DFT results

formula, space group, case, method, remark, result
CoGeMn₂, P4/mmm, ε_biax = -3% in the (001) plane, rVV10, -, "orbital moment of the most magnetic element 0.015 μB; energy relative to the unstrained cell 19.56 meV/atom; mean in-plane stress, positive in tension -8.474 GPa"
Cu3Au-type Ni₃Pt, -, "+2% biaxial strain in (111), no Poisson relaxation", DFT (PBEsol), -, "orbital moment of the most magnetic element 0.027 μB; energy relative to the unstrained cell 15.04 meV/atom; mean in-plane stress, positive in tension 10.02 GPa"
CoGaRuTa, F4̄3m, ε_biax = -1% in the (111) plane, DFT (PBEsol), -, "orbital moment of the most magnetic element 0.036 μB; energy relative to the unstrained cell 3.876 meV/atom; mean in-plane stress, positive in tension -4.288 GPa"
FeMnMoZn, F4̄3m, ε_biax = -4.5% in the (001) plane, DFT (PBEsol), -, orbital moment of the most magnetic element 0.029 μB
F₆MnZn, P312, -, DFT (PBEsol), doubtful: the differences between the cells may be largely numerical noise or rounding, orbital moment of the most magnetic element -0.025 μB
CuFeNi₆, P4/mmm, -, DFT-LDA, -, orbital moment of the most magnetic element 0.061 μB; Poisson's ratio (Hill average) 0.308; longitudinal speed of sound in a polycrystal 6.346 km/s; transverse speed of sound in a polycrystal 3.345 km/s; elastic Debye temperature 513.4 K
CaGe₂IrV, I4̄m2, -, r2SCAN meta-GGA, doubtful, orbital moment of the most magnetic element 0.040 μB
CoNi₂Zn, P4/mmm, -, DFT (PBEsol), -, orbital moment of the most magnetic element 0.081 μB
AlCo₃, Pm3̄m, -, DFT-LDA, -, orbital moment of the most magnetic element 0.089 μB
AsFeMn₂, F4̄3m, ε_biax = +3% in the (110) plane, DFT (PBEsol), doubtful, "orbital moment of the most magnetic element 0.016 μB; energy relative to the unstrained cell 21.01 meV/atom; mean in-plane stress, positive in tension 9.384 GPa"
MnRh₂Ti, P4/mmm, same cell size and shape as TiMnCo₂, DFT (PBEsol), -, orbital moment of the most magnetic element 0.019 μB
AlCo₄Pt₄, I4/mmm, -, DFT-LDA, -, orbital moment of the most magnetic element 0.060 μB; Poisson's ratio (Hill average) 0.302; longitudinal speed of sound in a polycrystal 4.965 km/s; transverse speed of sound in a polycrystal 2.643 km/s; elastic Debye temperature 378.1 K
CaCrRh₂, P4/mmm, under an applied pressure of 9 GPa, DFT (PBEsol), -, orbital moment of the most magnetic element 0.025 μB
NbCoSe2, P-4m2, +3.6% biaxial strain in the (001) plane, DFT-LDA, -, "orbital moment of the most magnetic element 0.017 μB; energy relative to the unstrained cell 23.64 meV/atom; mean in-plane stress, positive in tension 4.904 GPa"
Fe7Si, I4/mmm, -, DFT-LDA, -, orbital moment of the most magnetic element 0.039 μB; Poisson's ratio (Hill average) 0.297; longitudinal speed of sound in a polycrystal 6.953 km/s; transverse speed of sound in a polycrystal 3.733 km/s; elastic Debye temperature 570.2 K
Co2PtCu, Pmmm, -, SOGGA, -, orbital moment of the most magnetic element 0.080 μB
MnCoNbSi2, I-4m2, on the lattice of MnCoZrSi2, r2SCAN meta-GGA, doubtful, orbital moment of the most magnetic element 0.029 μB
tetragonal MnRh₂Sb, -, -, DFT (PBEsol), -, orbital moment of the most magnetic element 0.036 μB; Poisson's ratio (Hill average) 0.330; longitudinal speed of sound in a polycrystal 5.303 km/s; transverse speed of sound in a polycrystal 2.672 km/s; elastic Debye temperature 362.8 K
D03-ordered triiron aluminide, -, [111] axis strained uniaxially by -2.4%, r2SCAN meta-GGA, doubtful, "orbital moment of the most magnetic element 0.057 μB; energy relative to the unstrained cell 3.768 meV/atom; uniaxial stress, positive in tension -5.208 GPa"
FePt₃, I4/mmm, ε_biax = +0.75% in the (001) plane, DFT-LDA, -, "orbital moment of the most magnetic element 0.095 μB; energy relative to the unstrained cell 1.460 meV/atom; mean in-plane stress, positive in tension 2.326 GPa"
CoIr₃, I4/mmm, [001] axis strained uniaxially by -2%, r2SCAN meta-GGA, doubtful, "orbital moment of the most magnetic element 0.037 μB; energy relative to the unstrained cell 6.524 meV/atom; uniaxial stress, positive in tension -7.714 GPa"
MnNi₄Pd₂Pt, P4/mmm, -, DFT-LDA, -, orbital moment of the most magnetic element 0.017 μB; Poisson's ratio (Hill average) 0.319; longitudinal speed of sound in a polycrystal 5.301 km/s; transverse speed of sound in a polycrystal 2.732 km/s; elastic Debye temperature 398.1 K
Fe₂MnNi, P4/mmm, -, DFT (PBEsol), doubtful, orbital moment of the most magnetic element 0.044 μB
CuNi₃, Pmm2, -, DFT (PBEsol), -, orbital moment of the most magnetic element 0.041 μB